According to DFT (r2SCAN), the (0001) face of Pt3MnSb8 (No. 148) (11.1 Å film) (remark: not the ground state) has an electronic DOS in a window of about ±0.2 eV centered on the Fermi energy of 0.439 states/eV per atom, a spin polarization near the Fermi level of 1.76 % and a largest atomic spin magnetic moment of 3.398 Bohr magnetons.
At the DFT (PBEsol) level, the (110) surface of ScZrP2 (P4/mmm) (7.9 Å film) shows an electronic DOS in a window of about ±0.2 eV centered on the Fermi energy of 0.286 states/eV per atom.
According to HISS, the (11-20) surface of Mg2NiSi (P63/mmc) (4.1 Å film) has an electronic DOS in a window of about ±0.2 eV centered on the Fermi energy of 0.316 states/eV per atom.
According to hybrid DFT (HSE06), the (100) face of MgBa5 (No. 12) (20.5 Å film) has an electronic DOS in a window of about ±0.2 eV centered on the Fermi energy of 1.327 states/eV per atom.
At the vdW-DF3-opt1 level, a film, in (10-11) orientation, of Mo2W3Ta2 (about 11 Å thick (on the ordered crystal's own axes), with Nb for the outermost Ta) shows an electronic DOS in a window of about ±0.2 eV centered on the Fermi energy of 0.735 states/eV per atom.
At the DFT (r2SCAN) level, a film, in (110) orientation, of RuV (about 13 Å thick, with Co for the outermost Ru) shows an electronic DOS in a window of about ±0.2 eV centered on the Fermi energy of 1.003 states/eV per atom, a spin polarization near the Fermi level of 23.01 % and a largest atomic spin magnetic moment of 1.565 Bohr magnetons.
At the SCAN+rVV10 level, ZnAgPtSc (No. 216) shows an electronic DOS in a window of about ±0.2 eV centered on the Fermi energy of 0.464 states/eV per atom and a mean Fermi velocity ⟨v_F⟩ of 6.942 10⁵ m/s.
According to DFT (PBEsol), the (11-20) face of ordered Ge0.5Si2.5C (No. 156) (8.4 Å film) has an electronic DOS in a window of about ±0.2 eV centered on the Fermi energy of 0.177 states/eV per atom.
According to r²SCAN+SOC, the (001) face of InAg2 (No. 63) (12.0 Å film) has an electronic DOS in a window of about ±0.2 eV centered on the Fermi energy of 0.274 states/eV per atom.
According to hybrid DFT (HSE06), the (010) face of SrSb2 (No. 11) (13.0 Å film) has an electronic DOS in a window of about ±0.2 eV centered on the Fermi energy of 0.266 states/eV per atom.
At the WC level, the (001) face of Sn2Ti2Sc2N (No. 139) (7.4 Å film) shows an electronic DOS in a window of about ±0.2 eV centered on the Fermi energy of 0.778 states/eV per atom.
According to DFT (r2SCAN), PdPt4Fe5 (No. 10) has an electronic DOS in a window of about ±0.2 eV centered on the Fermi energy of 0.623 states/eV per atom, a spin polarization near the Fermi level of -55.79 %, a modulus of rigidity (Hill average) of 83.08 GPa, a polycrystalline Young's modulus (Hill) of 220.0 GPa, a largest atomic spin magnetic moment of 3.311 Bohr magnetons and a Poisson's ratio (Voigt–Reuss–Hill average) of 0.324.
At the optB88-vdW level, Ta2CSb2 (No. 166) shows an electronic DOS in a window of about ±0.2 eV centered on the Fermi energy of 0.442 states/eV per atom.
According to SCAN+rVV10, EuCsS2 (No. 166) has an electronic DOS in a window of about ±0.2 eV centered on the Fermi energy of 0.671 states/eV per atom, a mean Fermi velocity ⟨v_F⟩ of 1.502 10⁵ m/s, a spin polarization near the Fermi level of 99.99 % and a largest atomic spin magnetic moment of 6.259 Bohr magnetons.
At the DFT (LDA) level, CuBa2O3 (No. 71) shows an electronic DOS in a window of about ±0.2 eV centered on the Fermi energy of 0.119 states/eV per atom.
At the HSE03 level, WAl (Fd-3m) shows an electronic DOS in a window of about ±0.2 eV centered on the Fermi energy of 0.170 states/eV per atom and a mean Fermi velocity ⟨v_F⟩ of 5.405 10⁵ m/s.
According to hybrid DFT (HSE06), the (010) face of CoZrGe (No. 62) (5.8 Å film) has an electronic DOS in a window of about ±0.2 eV centered on the Fermi energy of 0.390 states/eV per atom.
At the LDA (VWN) level, CuAuPd3 (No. 15) shows an electronic DOS in a window of about ±0.2 eV centered on the Fermi energy of 1.131 states/eV per atom.
According to DFT (LDA), the (11-20) surface of CoCuSnBi (P3m1) (8.1 Å film) has an electronic DOS in a window of about ±0.2 eV centered on the Fermi energy of 0.890 states/eV per atom.
At the hybrid DFT (HSE06) level, the (001) face of Au2NiLa (No. 63) (7.5 Å film) shows an electronic DOS in a window of about ±0.2 eV centered on the Fermi energy of 0.469 states/eV per atom.
At the DFT (r2SCAN) level, the (100) face of NiCuLaGe2 (No. 129) (6.3 Å film) shows an electronic DOS in a window of about ±0.2 eV centered on the Fermi energy of 0.700 states/eV per atom.
According to DFT (PBEsol), the (11-20) face of Ga4NiCo2Ir (No. 166) (10.3 Å film) has an electronic DOS in a window of about ±0.2 eV centered on the Fermi energy of 0.553 states/eV per atom, a spin polarization near the Fermi level of -0.66 % and a largest atomic spin magnetic moment of 0.107 Bohr magnetons.
According to DFT (PBEsol), the (010) face of W3Ta4 (No. 8) (4.8 Å film) has an electronic DOS in a window of about ±0.2 eV centered on the Fermi energy of 1.074 states/eV per atom.
According to DFT (LDA), a film, in (11-20) orientation, of Hg2La (about 8 Å thick, with Cd for the outermost Hg) has an electronic DOS in a window of about ±0.2 eV centered on the Fermi energy of 0.885 states/eV per atom.
At the hybrid DFT (HSE06) level, a (100) film of Zr4N5 (about 11 Å thick) shows an electronic DOS in a window of about ±0.2 eV centered on the Fermi energy of 0.120 states/eV per atom.
At the TM level, Sc4AsTe4 (No. 12) shows an electronic DOS in a window of about ±0.2 eV centered on the Fermi energy of 0.334 states/eV per atom.
According to DFT (PBEsol), the (11-20) surface of CsPtF6 (R-3m) (8.0 Å film) has an electronic DOS in a window of about ±0.2 eV centered on the Fermi energy of 1.807 states/eV per atom.
At the DFT (r2SCAN) level, the (110) face of Al2RhFe (No. 123) (4.1 Å film) shows an electronic DOS in a window of about ±0.2 eV centered on the Fermi energy of 0.505 states/eV per atom, a spin polarization near the Fermi level of -11.14 % and a largest atomic spin magnetic moment of 2.566 Bohr magnetons.
At the DFT (r2SCAN) level, the (001) face of CuIr (No. 129) (14.0 Å film) shows an electronic DOS in a window of about ±0.2 eV centered on the Fermi energy of 1.065 states/eV per atom.
According to DFT (PBEsol), Cu2Co (No. 139) has an electronic DOS in a window of about ±0.2 eV centered on the Fermi energy of 0.851 states/eV per atom, a mean Fermi velocity ⟨v_F⟩ of 3.423 10⁵ m/s, a spin polarization near the Fermi level of -59.87 % and a largest atomic spin magnetic moment of 1.571 Bohr magnetons.
According to WC, the (110) surface of AgCu2Zn3 (P4/mmm) (4.0 Å film) (remark: doubtful) has an electronic DOS in a window of about ±0.2 eV centered on the Fermi energy of 0.391 states/eV per atom.
At the v2-sregTM level, the (001) face of VFrTe2 (No. 15) (11.3 Å film) (remark: doubtful: the cell's symmetry or starting geometry may have kept it from a lower structure) shows an electronic DOS in a window of about ±0.2 eV centered on the Fermi energy of 0.374 states/eV per atom and a spin polarization near the Fermi level of 99.97 %.